DFT results

Calculations on C4H20B4F2N2O6 (P-1) (external pressure of 3 GPa) with rVV10 yield a Voigt–Reuss–Hill shear modulus of 8.84 GPa, a modulus of elasticity (Hill average) of 24.41 GPa and a ν (Hill average) of 0.380.
With MACE-MPA-0 (machine-learned potential), we obtain for In3CuO (P4/mbm) (remark: doubtful: it relaxed to a cell whose proportions differ from the given one's by over 8%) a Voigt–Reuss–Hill shear modulus of 44.77 GPa, a modulus of elasticity (Hill average) of 116.5 GPa, a c11 of 157.2 GPa, a c12 of 133.4 GPa, a c13 of 17.16 GPa and a c33 of 233.4 GPa.
With SevenNet-0 (machine-learned potential), we obtain for Lu2O2Sc (I4/mmm) (at the lattice parameters of Lu2BiO2) (remark: doubtful: a control may not isolate what it is meant to, or may not be quite as described) a Voigt–Reuss–Hill shear modulus of 20.94 GPa and a modulus of elasticity (Hill average) of 51.24 GPa.
With PET-OMAD-S (machine-learned potential), we obtain for PPtRu (F-43m) a Voigt–Reuss–Hill shear modulus of 77.24 GPa, a modulus of elasticity (Hill average) of 209.7 GPa, a c11 of 475.4 GPa, a c12 of 130.0 GPa, a c44 of 41.98 GPa and a ν (Hill average) of 0.357.
With PET-OMat-S (machine-learned potential), we obtain for Co3NiPd4 (Pmm2) a Voigt–Reuss–Hill shear modulus of 56.28 GPa, a modulus of elasticity (Hill average) of 151.1 GPa, a ν (Hill average) of 0.343, a vL (polycrystal) of 4.768 km/s, a polycrystalline shear wave velocity of 2.333 km/s and an elastic Debye temperature θD of 329.5 K.
Calculations on ordered W0.5Mo0.5AsBr (P3m1) with PET-MAD-S 1.6+D3(BJ) (machine-learned potential) yield a Voigt–Reuss–Hill shear modulus of 26.42 GPa, a modulus of elasticity (Hill average) of 67.80 GPa, a c11 of 166.2 GPa, a c12 of 51.64 GPa, a c13 of 17.61 GPa and a c33 of 51.48 GPa.
With MACE-MPA-0 (machine-learned potential), we obtain for V2Mn3CoSn2 (R3m) a Voigt–Reuss–Hill shear modulus of 53.15 GPa, a modulus of elasticity (Hill average) of 140.1 GPa, a c11 of 212.7 GPa, a c12 of 96.58 GPa, a c13 of 76.33 GPa and a c33 of 231.2 GPa.
Calculations on AlCuTe2 (R3m) with MACE-MPA-0 (machine-learned potential) yield a Voigt–Reuss–Hill shear modulus of 17.78 GPa, a modulus of elasticity (Hill average) of 47.36 GPa, a c11 of 78.08 GPa, a c12 of 39.30 GPa, a c13 of 27.45 GPa and a c33 of 78.11 GPa.
With MACE-MPA-0 (machine-learned potential), we obtain for Ba2OSrTl (P4/mmm) a Voigt–Reuss–Hill shear modulus of 20.37 GPa, a modulus of elasticity (Hill average) of 51.14 GPa, a c11 of 52.47 GPa, a c12 of 21.42 GPa, a c13 of 26.69 GPa and a c33 of 61.18 GPa.
With EAM (force field), we obtain for Co3Pd8 (C2/m) a Voigt–Reuss–Hill shear modulus of 58.66 GPa, a modulus of elasticity (Hill average) of 160.3 GPa, a ν (Hill average) of 0.366, a vL (polycrystal) of 4.990 km/s, a polycrystalline shear wave velocity of 2.292 km/s and an elastic Debye temperature θD of 319.8 K.
Calculations on LaAg2Ga2 (I4/mmm) with PET-MAD-S 1.6 (machine-learned potential) yield a Voigt–Reuss–Hill shear modulus of 30.55 GPa, a modulus of elasticity (Hill average) of 81.55 GPa, a c11 of 120.6 GPa, a c12 of 60.98 GPa, a c13 of 69.93 GPa and a c33 of 98.51 GPa.
Calculations on BiC2HgZr4 (P-6m2) with MACE-MPA-0 (machine-learned potential) yield a Voigt–Reuss–Hill shear modulus of 58.69 GPa, a modulus of elasticity (Hill average) of 152.1 GPa, a c11 of 213.5 GPa, a c12 of 94.30 GPa, a c13 of 78.01 GPa and a c33 of 191.9 GPa.